When CdHg3Te4 (I-42m) (+4.5% shear strain between [001] and [110]) is calculated with GGA-PBEsol, the strain energy per atom is 4.405 meV atom⁻¹ and the shearing stress (τ) is 0.929 GPa.
We ran PET-OMat-S (machine-learned potential) on As1 Ga3 In1 N3 (Cm) (+3% biaxial (010) strain at constant perpendicular cell length) and found that its strain energy per atom is 20.58 meV atom⁻¹ and its average in-plane stress (σ_xx + σ_yy)/2 (tensile > 0) is 6.739 GPa.
When SnSiGe2 (P3m1) (+1% biaxial strain in the (0001) plane) is calculated with PET-OMat-S (machine-learned potential), the strain energy per atom is 2.112 meV atom⁻¹ and the average in-plane stress (σ_xx + σ_yy)/2 (tensile > 0) is 1.295 GPa.
We ran r²SCAN on gold (+1.5% (111) biaxial strain) (remark: doubtful: the k-mesh, or the interpolation on it, may be too coarse) and found that its strain energy per atom is 0.701 meV atom⁻¹ and its average in-plane stress (σ_xx + σ_yy)/2 (tensile > 0) is 1.110 GPa.
When ordered Si₀.₅Ge₀.₅ (Pmma) (+1.5% (010) biaxial strain) is calculated with GGA-PBEsol, the strain energy per atom is 5.329 meV atom⁻¹ and the average in-plane stress (σ_xx + σ_yy)/2 (tensile > 0) is 2.637 GPa.
We ran CHGNet 0.3.0 (machine-learned potential) on antiperovskite Ca3SnO (Pm-3m) (-3% uniaxial strain along [111]) and found that its strain energy per atom is 3.647 meV atom⁻¹ and its uniaxial stress (+ tensile, − compressive) is -1.795 GPa.
We ran SevenNet-0 (machine-learned potential) on copper ([001], [110] shear strain component = +5.4%) and found that its strain energy per atom is 5.521 meV atom⁻¹ and its shearing stress (τ) is 2.826 GPa.
When Al2 As5 B1 Ga2 (R3m) (+1% (10-10) biaxial strain) is calculated with r²SCAN, the strain energy per atom is 2.227 meV atom⁻¹ and the average in-plane stress (σ_xx + σ_yy)/2 (tensile > 0) is 1.673 GPa.
When ordered Ba₀.₅Sr₁.₅MgAs₂ (Cm) (+1.5% [001] uniaxial strain, lateral dimensions fixed) is calculated with GGA-PBEsol, the strain energy per atom is 1.247 meV atom⁻¹ and the uniaxial stress (+ tensile, − compressive) is 0.911 GPa.
When CaPd2AsP3 (Imm2) (-1.2% biaxial strain in the (001) plane) is calculated with BEEF-vdW, the strain energy per atom is 3.347 meV atom⁻¹ and the average in-plane stress (σ_xx + σ_yy)/2 (tensile > 0) is -2.171 GPa.
We ran vdW-DF-C09 on AsSeCl (P3m1) (+3% biaxial strain in the (0001) plane) and found that its strain energy per atom is 12.58 meV atom⁻¹ and its average in-plane stress (σ_xx + σ_yy)/2 (tensile > 0) is 2.800 GPa.
When Mg2Al2Te4Se (P-3m1) (+1% uniaxial strain along [1-100]) is calculated with HSE06+D3 (remark: doubtful: the cell may not be fully relaxed), the strain energy per atom is 0.833 meV atom⁻¹ and the uniaxial stress (+ tensile, − compressive) is 0.587 GPa.
When elemental ruthenium (uniaxial strain ε = +2% along [1-100]) is calculated with EAM (force field), the strain energy per atom is 5.576 meV atom⁻¹ and the uniaxial stress (+ tensile, − compressive) is 5.630 GPa.
We ran GGA-PBEsol on ordered LiNbSe₁.₅S₀.₅ (P3m1) (uniaxial strain ε = +3% along [11-20]) and found that its strain energy per atom is 6.748 meV atom⁻¹ and its uniaxial stress (+ tensile, − compressive) is 4.118 GPa.
When Ge1 Hf2 N4 (I-42d) (uniaxial strain ε = +1.2% along [001]) is calculated with DFT-LDA, the strain energy per atom is 1.369 meV atom⁻¹ and the uniaxial stress (+ tensile, − compressive) is 3.069 GPa.
When silver aluminum ditelluride (Pmn2₁) (+1.6% (100) biaxial strain) is calculated with SCAN+rVV10, the strain energy per atom is 3.000 meV atom⁻¹ and the average in-plane stress (σ_xx + σ_yy)/2 (tensile > 0) is 1.117 GPa.